First-principles data

formula & symmetry & system & theory & remark & result \\
\hline
gas-phase dissociation Ti(OMe)4(SMe2)⁺ → Ti(OMe)4 + Me2S⁺ & - & - & ωB97M-V//ωB97X-D3(BJ) & not checked against measurements & 0 K dissociation energy 1.22 eV \\
aluminium arsenide & F-43m & compressed along the [110] axis, cell otherwise free to relax & DFT-r2SCAN & on a k-mesh that may miss the band edges & computed band-gap energy at 10% strain in compression 0.63 eV; computed band-gap energy at 12% strain in compression 0.31 eV \\
InAl3As4 & P-43m & hydrogen interstitial defect, chemically ordered alloy, elemental reservoirs (Δμi = 0 for all species) & r2SCAN with HSE06 band edges & a lower state may be missing; not checked against measurements & defect formation enthalpy with the Fermi energy at midgap 1.29 eV; energetically most favorable charge state, Fermi level halfway between VBM and CBM -1 e \\
gaseous SH(NEtMe) & - & name: (ethylmethylamido)hydridosulfur & binary-encounter-Bethe (BEB) theory on G0W0 levels//ωB97X-D3(BJ) & not checked against measurements & Maxwell-averaged electron ionisation rate coefficient ⟨σv⟩ at Te = 2 eV 4.5e-16 m³/s; Maxwell-averaged electron ionisation rate coefficient ⟨σv⟩ at Te = 3 eV 3.4e-15 m³/s; Maxwell-averaged electron ionisation rate coefficient ⟨σv⟩ at Te = 5 eV 2.2e-14 m³/s; Maxwell-averaged electron ionisation rate coefficient ⟨σv⟩ at Te = 10 eV 1.1e-13 m³/s \\
a-GaZnO (Ga:Zn = 1:1) & - & O atom (bonded to 1 Ga and 3 Zn; 3.48 Å from the defect) at interstitial H (charge -1; as H on metal; nearest metals Zn at 1.6 Å, Zn at 2.0 Å, Zn at 3.2 Å, Ga at 3.2 Å and Zn at 3.5 Å) & DFT-r2SCAN & not checked against measurements; a learned potential made the glass; usually not the lowest form at this charge; without the cell's charged background, about 0.2 eV higher per unit of positive charge; with the core hole its sign may differ & initial-state chemical shift of the O 1s binding energy from its mean in the defect-free film 0.14 eV; initial-state oxygen 1s core-electron binding energy minus that of the same atom without the defect -0.03 eV \\
α-cristobalite SiO2(101) with 4.9 single silanols per nm² & - & reaction O-SbCl2* + Te(SiMe3)2 → O-SbCl(Te(SiMe3))* + SiMe3Cl (ligand swap with a co-reactant; following O-H* + SbCl3 → O-SbCl2* + HCl; the grafted Sb is bonded to one O of the surface), 1.63 nm² cell & transition-state theory on ωB97M-V//r2SCAN+rVV10 & not checked against measurements & log10 of the rate constant in s⁻¹ from the adsorbed state at 100 °C -2.1; log10 of the rate constant in s⁻¹ from the adsorbed state at 200 °C 0.8; log10 of the rate constant in s⁻¹ from the adsorbed state at 300 °C 2.6; log10 of the rate constant in s⁻¹ from the adsorbed state at 400 °C 4.0 \\
zinc-blende ZnSe & F-43m & Li on Zn's site next to Li on Zn's site, charge 0, Cs symmetry, local vibrational mode: the 2nd highest of 4 & PBEsol at r2SCAN's lattice & - & harmonic wavenumber for a supercell of 64 lattice sites with single-k-point sampling 411 cm-1 \\
hydroxylated (-111) surface of monoclinic HfO2 with 2.3 terminal and 2.3 bridging OH groups per nm² & - & surface O atom (bonded to 3 Hf, and to Si of the adsorbate; 1.4 Å below the adsorbate-free surface's top heavy atom) beside the adsorbed product of the step O-SiH2(NHtBu)* + H2O → O-SiH2(OH)* + tBuNH2 (earlier: SiH2(NHtBu)2 binds at O-H and loses NHtBu as tBuNH2), areal coverage of 0.76 per square nanometer & HSE06 ΔSCF on r2SCAN+rVV10 geometries & its lab check passed, but had no case like this; the product may have lower forms & O 1s core-level binding energy (CLBE, from the surface's pre-adsorption vacuum level, aligned to one measured peak) 535.75 eV; ΔEB(O 1s) relative to the substrate line 0.55 eV \\
the reaction CH2CH* → C2H2* + H* on Al/Cu-terminated η2-CuAl(001) (axes b < c < a) & - & - & rev-vdW-DF2 & - & stretched C-H bond length in the TS geometry (bond breaking) 1.55 angstrom; abs(ν_imag) at the TS, rigid slab 1044 cm-1; net Bader charge of the adsorbate at the transition state -1.76 e; zero-point energy contribution to the forward activation barrier -0.17 eV \\
zinc-blende CdTe & F-43m & interstitial Au, in the growth that favours it most, with chemical potentials relative to the elements of 0 eV for Au & r2SCAN+rVV10 with HSE06 band edges & a lower state may be missing; not checked against measurements & energy of formation for net charge +1 with the electron chemical potential at the VBM 0.29 eV; energy of formation for net charge -1 with the electron chemical potential at the VBM 3.54 eV; defect formation enthalpy with the Fermi energy at midgap 1.08 eV \\
unmodified ZrO2(001) in the monoclinic phase & - & ordered monolayer of the phosphonic acid C6H7O3P (R-PO(OH)2 → RPO3H* + H*, R = phenyl, H* on a surface anion), areal density 2.48 nm⁻², 2-molecule supercell & BEEF-vdW on rev-vdW-DF2 geometries & not checked against measurements; the surface may rebuild to a lower form; protons moved, so the layer isn't quite the equation's product; includes a rearrangement of the surface & monolayer formation energy per molecule from the uncoated substrate and the vapor (negative values favorable) -2.87 eV \\
4H-SiC & P63mc & Cl on C's site next to Si on C's site, 4H polytype, charge +1, on the C site with 4 Si at 1.88 to 1.90 Å and the C site with 4 Si at 1.89 Å, atom: Si with 4 Si at 2.13 to 2.17 Å, part of the defect & HSE06 ΔSCF on r2SCAN geometries & such values missed their lab check; the frozen core may make Si's shifts 10 to 20% too large & Si 2p core-level binding energy shift relative to the average over Si sites in the perfect crystal -2.45 eV \\
W(110), with half a layer of O in threefold hollows (2×1) & - & Hf atom (in C6H18HfN3; bonded to 3 N, and to 2 O of the surface) of the adsorbed product of the step Hf(NMe2)4 → Hf(NMe2)3* + NMe2*, coverage 0.88 per nm² & RPBE ΔSCF on r2SCAN+rVV10 geometries & its lab check passed, but had no case like this; its calibration, in a metal, may not carry over; the product may have lower forms; less sure for a transition metal in a compound & BE(Hf 4f7/2) relative to the Fermi edge with single-line experimental calibration 15.49 eV \\
a free-standing (101) film of 6 cation layers cut from tetragonal (P42/nmc) ZrO2 & - & indexed on a 3.6 × 3.6 × 5.2 Å cell, with 2 H2O taken up on each face, doped with 1 La for Zr and 1 interstitial H per 45 Å² cell, dopants in the second cation layer & r2SCAN+rVV10 & not checked against measurements & mean effective co-ordination number of lanthanum 7.7; average nearest-neighbor bond length of La 2.442 angstrom; average Bader charge of La 2.17 e; shortest La–H distance 3.37 angstrom; mean per-bond change in bond vector at large distances from the dopants 0.01 angstrom \\
gaseous WOBr & - & name: bromooxotungsten & G0W0@ωB97X-D3(BJ)//ωB97X-D3(BJ) & not checked against measurements & binding energy of occupied level 13, counted from the highest, with levels of like energy grouped 28.6 eV \\
F on O's site in amorphous In-Ga-Zn oxide (In:Ga:Zn = 2:1:2) & - & charge +1, as a fluoride ion, with F bonded to In at 2.06 Å, In at 2.15 Å & DFT-r2SCAN & a learned potential made the glass & ω_max of the defect (harmonic, host fixed) 496 cm-1; Bader charge on that F atom -0.79 e \\
the reaction Ni(tmeda)(CH3)Cl* + H* → Ni(tmeda)Cl* + CH4* on Al-terminated Ni2Al3(10-11) & - & tmeda: tetramethylethylenediamine & r2SCAN+rVV10//rev-vdW-DF2 & this method puts whole depositions too far uphill; a bond is so stretched that an adsorbate may be little more than its pieces & ΔrE for separately adsorbed species -0.31 eV \\
clean Ir(111) surface & - & O atom (bonded to C and Ir; one of 3 alike) of intact adsorbed Ir(acac)3, areal coverage of 0.63 per square nanometer & r2SCAN ΔSCF on r2SCAN+rVV10 geometries & not checked against measurements; a charge-transfer final state, so the main line may lie higher & core-level O 1s binding-energy shift (relative to O bonded to C and Ir in gaseous Ir(acac)3, after adding the adsorbate-free surface's work function) 0.53 eV; final-state (screening) part of the O 1s shift (relative to O bonded to C and Ir in gaseous Ir(acac)3, after adding the adsorbate-free surface's work function) -1.60 eV \\
a-InGaO (In:Ga = 2:1) & - & In atom (bonded to 5 O; 2.74 Å from the defect) at interstitial H (charge +1; as a hydroxyl; nearest metals In at 2.5 Å, In at 2.7 Å, In at 2.7 Å, In at 2.8 Å and In at 2.9 Å) & DFT-r2SCAN & not checked against measurements; a learned potential made the glass; without the cell's charged background, about 0.2 eV higher per unit of positive charge; with the core hole its sign may differ & initial-state chemical shift of the In 1s binding energy from its mean in the defect-free film 0.50 eV; initial-state indium 1s core-electron binding energy minus that of the same atom without the defect 0.15 eV \\
polar orthorhombic Hf0.5Zr0.5O2 (space group 29) with cation-site Mg at 3.12% and compensating O vacancies on 1.56% of the O sublattice & - & (001) layer, +3% biaxial strain, one quasi-random Zr16Hf15MgO63 structure, lowest polarization-inversion path found with no constraint on the path, 32 formula units & r2SCAN+rVV10 & not checked against measurements; the path passes a structure below both polar states; its saddle is one of uniform reversal & polarization switching barrier 7.4 meV per formula unit \\
interstitial H near the interface of ZrO2/SiO2 on Si(001) & - & 1.0 Å deep in a-ZrO2 from interface 3, the 2nd SiO2/ZrO2 interface, bonded to 1 O at q = +1, to 2 Zr at q = -1 & DFT-r2SCAN & one site in one model; one charge is only metastable; the H stays a proton, with its electrons on the stack's own atoms; the same calculation in HSE06 missed its lab check & thermodynamic charge-state transition energy (+1/0) from the top of the silicon valence band 1.58 eV \\
β-Si3N4(0001) with 6.0 NH2 and 6.0 NH per nm², then modified (NH2 replaced by Br: 0.7 per nm²) & - & recoil ejection of SiBr from the surface, SiBr given 64.16 eV along the outward surface normal as one unit, bound by 3 Si-N bonds, Si 2.30 Å beneath the top atom, 1.50 nm² cell, T = 0 K, one MD run, leaving fragment counted as the kicked atoms and any ligands that stayed on them, without those that detached & r2SCAN molecular dynamics & - & magnetic moment within the departing fragment's atomic spheres at 5.05 fs 0.00 Bohr magnetons; magnetic moment within the departing fragment's atomic spheres at 10.12 fs 0.00 Bohr magnetons; magnetic moment within the departing fragment's atomic spheres at 15.23 fs 0.39 Bohr magnetons; magnetic moment within the departing fragment's atomic spheres at 20.34 fs 0.13 Bohr magnetons; magnetic moment within the departing fragment's atomic spheres at 25.47 fs 0.00 Bohr magnetons; magnetic moment within the departing fragment's atomic spheres at 30.62 fs 0.02 Bohr magnetons \\
hafnium zirconate & Pc & rhodium substitutional on hafnium, total spin moment of 1 μB in the -2 charge state and 0 μB in the -3 charge state, with a metastable structure in the -2 charge state & r2SCAN + one-dimensional multiphonon theory with HSE06 coupling & the host also self-traps holes; from an extrapolated curve; other routes probably dominate; such values missed their lab check badly, and real capture can be far faster & σp(T = 300 K) for direct multiphonon capture of a hole at a defect of charge -3 4.9e-20 cm² \\
isolated Ni adatom at the A-type step (square microfacet) of Pt(111) & - & - & transition-state theory on PBEsol & the same calculation in r2SCAN+rVV10 missed its lab check on barriers & jump rate per path over the step edge to the lower terrace at 25 °C 21000 s⁻¹; jump rate per path over the step edge to the lower terrace at 100 °C 940000 s⁻¹; jump rate per path over the step edge to the lower terrace at 250 °C 6.9e+07 s⁻¹; jump rate per path over the step edge to the lower terrace at 400 °C 7.5e+08 s⁻¹ \\
an O dangling bond (backed by one Si) near the interface of SiO2 on Si0.5Ge0.5(001) strained to Si & - & 5.3 Å into the amorphous SiO2 from interface 1, total charge 0, reaction: O-H + H′2 → O-H′ + HH′ & DFT-HSE06 & one path at one site in one model; the reactants have a lower arrangement; the products have a lower arrangement; this method missed its lab check & energy of the final state relative to the initial state -0.09 eV \\
ZB gallium(III) arsenide & - & defect pair of a silicon substitutional on gallium and a zinc substitutional on gallium, defect charge of 0 & DFT-r2SCAN & such values missed their lab check, which had only other elements; one k-point can split like atoms by about 0.3 eV & initial-state chemical shift of the Ga 2p binding energy with respect to the defect-free host, averaged over 4 atoms located 3.5 Å from the center of the defect 0.02 eV; average initial-state Ga 2p core-level shift (CLS, binding-energy scale) from pristine bulk for 2 atoms in the shell 5.3 Å from the defect center, lower in value of the shell's 2 environments -0.13 eV; initial-state Ga 2p core-level binding energy shift relative to the pristine crystal, averaged over 2 atoms at 5.3 Å from the defect center (higher value of 2 inequivalent site types at that distance) 0.14 eV; ΔEB(Ga 2p) w.r.t. perfect bulk (initial-state approx., 1 atom, 6.0 Å from defect center) -0.11 eV \\
diamond-cubic Ge & Fd-3m & S on Ge's site next to interstitial O, at the measured lattice, charge +1, spin 1/2, about C1 symmetry, nucleus: Ge with 4 Ge at 2.44 to 2.45 Å, 6.11 Å from the atom with the most spin & r2SCAN on HSE06 geometries & - & ∫(ρ↑ − ρ↓) dV over the atom's Voronoi cell 0.021 electrons \\
a-InZnO (In:Zn = 1:1) & - & O atom (bonded to 2 In and 2 Zn; 3.30 Å from the defect) at an O vacancy with one H 4.1 Å away (charge -1; as H on metal; the missing O was bonded to 2 In and 2 Zn; the metals nearest to the vacant site are Zn at 1.6 Å, In at 1.8 Å, In at 2.5 Å, In at 3.1 Å and Zn at 3.3 Å) & HSE06 on r2SCAN geometries & such values missed their lab check; a learned potential made the glass; metals trap two of the electrons, and in HSE06 such forms are almost never as stable as charge +1 & NQCC C_Q for ¹⁷O -2.29 MHz \\
ligand-exchange equilibrium [La(H2O)9]³⁺ + SO4²⁻ ⇄ [La(SO4)(H2O)8]⁺ + H2O in aqueous medium & - & ligand, in any protonation state: sulfate & LC-ωPBE-D3(BJ)/SMD//B3LYP-D4 with no outer waters & the same calculation in ωB97M-V/SMD missed its lab check; the method's mean absolute error on like measurements is 10.4 log units & log10 of the stability constant at 25 °C 7.8 \\
the gas-phase dissociation Cr(CO)5(CNMe) → Cr(CO)5 + CNMe & - & CNMe: methyl isocyanide & ωB97M-V//ωB97X-D3(BJ) & not checked against measurements & bond dissociation energy at 0 K 1.80 eV \\
chlorinated rutile TiO2(110), with 2.6 terminal Cl and 2.6 bridging Cl per nm² & - & surface Ti atom (bonded to 5 O, and to S of the adsorbate; 2.6 Å below the adsorbate-free surface's top heavy atom) beside intact adsorbed EtSH, areal coverage of 0.87 per square nanometer & r2SCAN ΔSCF on r2SCAN+rVV10 geometries & its lab check passed, but had no case like this; the substrate's Ti line converged slowly; less sure for a transition metal in a compound & initial-state Ti 2p3/2 chemical shift referenced to the substrate signal -0.10 eV \\
Si(111)-2×2 with adatoms, otherwise clean & - & reaction I* + H* → HI(g) (recombinative desorption) at an adatom and the nearest rest atom (Si-I and Ge-H), slab model with a 1.54 nm² lateral cell & HSE06-D3(BJ)//r2SCAN+rVV10 & not checked against measurements & reaction energy with products at infinite separation 2.43 eV \\